Simulation summary

Task: estimate the PET-MAD-S 1.6 (machine-learned potential) result for MgRb2I4 (I4/mmm).
Answer: shear modulus (Hill average) 6.81 GPa, Young's modulus (Hill average) 17.41 GPa, elastic constant C11 25.05 GPa, elastic constant C12 5.15 GPa, elastic constant C13 8.33 GPa and elastic constant C33 24.44 GPa

Q: What does HSE give for AgLaAlCa (P4mm)?
A: The shear modulus (Hill average) is 23.59 GPa, the Young's modulus (Hill average) is 59.71 GPa, the elastic constant C11 is 64.14 GPa, the elastic constant C12 is 26.78 GPa, the elastic constant C13 is 35.15 GPa and the elastic constant C33 is 59.32 GPa.

Task: estimate the GGA-PBEsol result for Cd3Hg3Se2Te4 (Cm).
Answer: shear modulus (Hill average) 13.59 GPa, Young's modulus (Hill average) 36.95 GPa, Poisson's ratio (Hill average) 0.359, longitudinal speed of sound in a polycrystal 2.998 km/s, transverse speed of sound in a polycrystal 1.404 km/s and elastic Debye temperature 147.8 K

Task: estimate the MACE-MPA-0 (machine-learned potential) result for AgSrSb (P-6m2).
Answer: shear modulus (Hill average) 21.60 GPa, Young's modulus (Hill average) 54.13 GPa, elastic constant C11 82.66 GPa, elastic constant C12 37.84 GPa, elastic constant C13 13.03 GPa and elastic constant C33 52.89 GPa